Hf2PdNiSi2 [R3m] was studied in r2SCAN (remark: doubtful), where its electron effective mass m* equals 0.71 mₑ.
Within HSE06, tetragonal Ga2V6C (101) [I4/mmm] (13.2 Å film) is found to have a calculated bandgap of 0.00 eV.
Within mBEEF, the V_Se^× defect (next to 4 Zn) in rhombohedral ordered Hg0.25Zn0.75S0.75Se0.25 [R3m] (48-atom cell, from the pure elements) (remark: doubtful: it includes the strain energy of another functional's geometry) is found to have an E_form of 3.85 eV.
Within r2SCAN, tetragonal RhZr4Ge (100) [I422] (13.1 Å film) is found to have a work function of 3.16 eV.